Q: What does DFT (LDA) give for an Au-for-Pd substitution (AuPd) (11-fold site) in B1 Ba1 Pd4 (Pnma, #62) (sublattice concentration 1/16)?
A: The density of states within about 0.4 eV of the Fermi level is 0.313 states/eV per atom.

Q: What does OFR2 give for Al4 Cu1 Ir2 (P4/mmm, #123)?
A: The density of states within about 0.4 eV of the Fermi level is 0.359 states/eV per atom.

Q: What does DFT (LDA) give for Nb7Ir6 (R-3m)?
A: The density of states within about 0.4 eV of the Fermi level is 0.867 states/eV per atom.

Q: What does DFT-PBEsol give for a neutral Mg-on-Si antisite (next to 3 Cu and 6 Mg) in MgCuSi (P31m) (27-atom cell)?
A: The density of states within about 0.4 eV of the Fermi level is 0.350 states/eV per atom.

Task: estimate the DFT-r2SCAN result for an In-for-Ge substitution (InGe) (site 1 of 4) in C2 Ge3 (I-4m2, #119) (3.33% In-doped).
Answer: density of states within about 0.4 eV of the Fermi level 0.080 states/eV per atom

Task: estimate the DFT-r2SCAN result for a neutral Pt monovacancy (VPt) in Pt12 W1 (Im-3, #204) (simulation box of 26 atoms).
Answer: density of states within about 0.4 eV of the Fermi level 1.013 states/eV per atom

Q: What does r²SCAN+SOC give for a neutral Zr-on-Zn antisite (ZrZn) (next to 4 Al, 4 Zn and 4 Zr) in Al3 Zn3 Zr2 (Pmmm, #47) (simulation box of 32 atoms)?
A: The density of states within about 0.4 eV of the Fermi level is 0.349 states/eV per atom.

Q: What does DFT-PBEsol give for a Se-for-S substitution (SeS) (next to 3 Hf and 3 Sc) in C2 Hf1 S2 Sc3 (P3m1, #156) (sublattice concentration 1/8)?
A: The density of states within about 0.4 eV of the Fermi level is 0.263 states/eV per atom.

Task: estimate the DFT-HSE06 result for the neutral Li interstitial (Li_i) in Mo1 Te8 Ti2 W1 (Pmm2, #25) (simulation box of 24 atoms).
Answer: density of states within about 0.4 eV of the Fermi level 0.303 states/eV per atom

Q: What does SCAN give for a Nb-for-Si substitution (NbSi) in Co2 Hf1 Si2 (I4/mmm, #139) (sublattice concentration 1/10)?
A: The density of states within about 0.4 eV of the Fermi level is 0.542 states/eV per atom.

Q: What does optB88-vdW give for a neutral S monovacancy (VS) (site 8 of 8) in Mo2 S8 W1 Zr1 (P3m1, #156) (simulation box of 36 atoms)?
A: The density of states within about 0.4 eV of the Fermi level is 0.207 states/eV per atom.

Task: estimate the r²SCAN+SOC result for a W-for-Hf substitution (WHf) (14-fold site) in Hf4 O1 (C2/c, #15) (sublattice concentration 1/24).
Answer: density of states within about 0.4 eV of the Fermi level 0.563 states/eV per atom

Q: What does DFT (LDA) give for Mg1 Pd9 Ta2 (P4/mmm, #123)?
A: The density of states within about 0.4 eV of the Fermi level is 0.490 states/eV per atom.

Task: estimate the DFT-PBEsol result for an In-for-Ta substitution (InTa) (7-fold site) in B4 Ta3 (Immm, #71) (sublattice concentration 1/15).
Answer: density of states within about 0.4 eV of the Fermi level 0.246 states/eV per atom

Task: estimate the AM05 result for Si15 Sn1 (P3m1, #156).
Answer: density of states within about 0.4 eV of the Fermi level 0.074 states/eV per atom

Q: What does DFT-PBEsol give for Co3NiSi4 (P4/mmm)?
A: The density of states within about 0.4 eV of the Fermi level is 0.694 states/eV per atom, the spin polarisation near the Fermi level is -11.80 % and the largest spin moment on one atom is 0.269 μB.

Q: What does BEEF-vdW give for an I-for-Br substitution (IBr) in Ag3 Br2 Cl2 (P-1, #2) (sublattice concentration 1/10)?
A: The density of states within about 0.4 eV of the Fermi level is 0.453 states/eV per atom.

Q: What does DFT-HSE06 give for a neutral Rh monovacancy (VRh) (8-fold site) in Rh4 Y3 Zr1 (P4/mmm, #123) (simulation box of 32 atoms)?
A: The density of states within about 0.4 eV of the Fermi level is 0.459 states/eV per atom.

Q: What does DFT-PBEsol give for a neutral Zr monovacancy (VZr) (site 3 of 6) in C1 N1 Zr2 (P3m1, #156) (simulation box of 36 atoms)?
A: The density of states within about 0.4 eV of the Fermi level is 0.229 states/eV per atom.

Q: What does r²SCAN+rVV10 give for a Pd-for-Co substitution (PdCo) in Co1 Hf1 Si1 (Pnma, #62) (sublattice concentration 1/8)?
A: The density of states within about 0.4 eV of the Fermi level is 0.638 states/eV per atom.

Q: What does DFT-PBEsol give for Si substituting for C (site 1 of 2) in Nb4AlC3 (P63/mmc) (4.17% Si)?
A: The density of states within about 0.4 eV of the Fermi level is 0.311 states/eV per atom.

Q: What does DFT-PBEsol give for Mo4 V1 W8 (R-3m, #166)?
A: The density of states within about 0.4 eV of the Fermi level is 0.496 states/eV per atom.

Q: What does DFT-PBEsol give for TaNb2MoCo12 (I4mm)?
A: The density of states within about 0.4 eV of the Fermi level is 0.986 states/eV per atom.

Q: What does r²SCAN+SOC give for La6In2CO (Fm-3m)?
A: The density of states within about 0.4 eV of the Fermi level is 0.511 states/eV per atom.

Q: What does DFT-r2SCAN give for Mo2GaC MAX phase (P63/mmc)?
A: The density of states within about 0.4 eV of the Fermi level is 0.555 states/eV per atom.

Q: What does MS-PBEl give for LaCu2Bi2S2O4 (I4/mmm)?
A: The density of states within about 0.4 eV of the Fermi level is 0.363 states/eV per atom.

Task: estimate the DFT-r2SCAN result for a neutral In-on-Sc antisite (InSc) in Cu1 In1 Sc1 (P31m, #157) (simulation box of 27 atoms).
Answer: density of states within about 0.4 eV of the Fermi level 0.412 states/eV per atom

Task: estimate the BEEF-vdW result for Mg1 Pb2 Pd4 Y1 (C2/m, #12).
Answer: density of states within about 0.4 eV of the Fermi level 0.432 states/eV per atom

Q: What does DFT-r2SCAN give for a neutral La vacancy in La2Au4GaSi3 (P-4m2) (30-atom cell)?
A: The density of states within about 0.4 eV of the Fermi level is 0.387 states/eV per atom.

Q: What does DFT-PBEsol give for a Pd-for-Ni substitution (PdNi) (site 2 of 3) in Fe3 Ni5 (Cmmm, #65) (sublattice concentration 1/20)?
A: The density of states within about 0.4 eV of the Fermi level is 0.858 states/eV per atom, the spin polarisation near the Fermi level is -51.10 %, the net spin moment of the cell is 44.77 μB and the largest spin moment on one atom is 2.784 μB.

Task: estimate the DFT-HSE06 result for Ag3 La2 Ni1 (Pmm2, #25).
Answer: density of states within about 0.4 eV of the Fermi level 0.570 states/eV per atom

Task: estimate the DFT-HSE06 result for Mg1 Ni1 Sn2 (Cmmm, #65).
Answer: density of states within about 0.4 eV of the Fermi level 0.273 states/eV per atom